Computed values

carbon vacancy close to the interface between a SiO2 overlayer and 4H-SiC(1-100), 3.8 Å inside the 4H-SiC as measured from interface 2, site with 4 bonds to Si
functional: DFT-r2SCAN
remark: one site in one model; shallow levels aren't counted
thermodynamically stable charge state with EF at the 4H-SiC valence band maximum: 2 e
stable charge state at the CBM of 4H-SiC: -2 e